Simulation summary

HISS run on O vacancy with added H and F near the a-HfO2/a-InGaZn4O7 interface, 0.6 Å into the amorphous InGaZn4O7 from interface 1 (remark: one site in one model; shallow levels aren't counted) finished: equilibrium charge state over the entire bandgap of amorphous InGaZn4O7 = 2 e
HSE06 run on O vacancy with added H and F near the a-Al2O3/a-InGaZn4O7 interface, 0.1 Å into the amorphous Al2O3 from interface 1 (remark: one site in one model; shallow levels aren't counted) finished: equilibrium charge state over the entire bandgap of amorphous InGaZn4O7 = 2 e